DFT results

Crystal & Symmetry & Functional & Result \\
\hline
monoclinic Sr2Zn3Al & Cm & r2SCAN meta-GGA & minimum zinc–aluminum bond distance d_min 2.68 Å; shortest Zn–Zn bond length 2.70 Å; minimum strontium–zinc bond distance d_min 3.18 Å \\
triclinic Cu3Mn2F12·12H2O & P-1 & r2SCAN+U & minimum oxygen–hydrogen bond distance d_min 0.97 Å; minimum hydrogen–fluorine bond distance d_min 1.50 Å; minimum manganese–fluorine bond distance d_min 1.82 Å; minimum copper–oxygen bond distance d_min 1.94 Å \\
orthorhombic SrF & Fddd & r2SCAN meta-GGA & minimum strontium–fluorine bond distance d_min 2.50 Å \\
Mn3OF5 & Cmmm & r2SCAN+U & minimum manganese–oxygen bond distance d_min 1.87 Å; minimum manganese–fluorine bond distance d_min 2.08 Å \\